Computed values

## hexagonal ordered In₀.₇₅Ga₀.₂₅N (#186)
DFT-PBEsol results
energy relative to the Pm structure: -17.20 meV/atom

## RhCo (R-3m)
PET-OMat-S (machine-learned potential) results
energy relative to the Pm structure: 5.15 meV/atom

## tetragonal ordered Hg₀.₅Zn₀.₅Te (#115)
DFT-PBEsol results
energy relative to the Pm structure: -190.2 meV/atom

## SiGe (P63/mmc)
DFT-r2SCAN results
remark: doubtful: it includes the strain energy of another functional's geometry
energy relative to the Pm structure: 450.7 meV/atom